formula, space group, case, functional, remark, result
potassium niobate, "Amm2, orthorhombic", "substitutional Re impurity at the Nb site (Re(Nb)), 1 of 6 replaced", HSE06 hybrid DFT, -, calculated maximum bandgap in the neighbourhood of the Fermi energy 2.064 eV; calculated ε(lowest unoccupied) − ε(highest occupied) 0.000 eV
CoGeTe, "Pbca, orthorhombic", "neutral Te-on-Ge antisite (Te(Ge)), 24-atom host supercell, chemical potentials taken from the elemental phases", r2SCAN meta-GGA, -, E_f 0.94 eV
Ta₂Ir₅RuSi₄, "I4/mmm, tetragonal", -, r2SCAN meta-GGA, -, density ρ 15.44 g/cm^3; average nearest-neighbor distance ⟨dNN⟩ 2.544 Å; length of lattice vector a 4.045 Å; lattice constant c 20.19 Å; mean nearest-neighbour (NN) distance of ruthenium for a coordination number of 13 2.676 Å; mean nearest-neighbour (NN) distance of iridium for a coordination number of 13 2.745 Å
Ni2Nb4S8TeSe3, P1, -, DFT (PBEsol), doubtful: it includes the strain energy of another functional's geometry, enthalpy of formation -0.84 eV/atom
YPtP(112̄0) slab, "P6̄m2, hexagonal", 8.2 Å slab, v2-sregTM, -, average DOS within approximately ±0.2 eV of the Fermi level 0.346 states/eV per atom
Co₂Ga₂Sn, "P3̄m1, trigonal", -, HSE06 hybrid DFT, -, average DOS within approximately ±0.2 eV of the Fermi level 0.473 states/eV per atom
Rh₃PtTe₈, "C2/m, monoclinic", "neutral Rh-on-Te antisite (Rh(Te)) (site 1 of 3), 36-atom host supercell, chemical potentials taken from the elemental phases", r2SCAN+SOC, doubtful: it includes the strain energy of another functional's geometry, E_f 2.54 eV
HfZr₂PtTe₈, "P3m1, trigonal", "neutral vacant Zr site (Vac(Zr)) (site 1 of 2), 36-atom host supercell, chemical potentials taken from the elemental phases", SOGGA, doubtful: it includes the strain energy of another functional's geometry, E_f 4.53 eV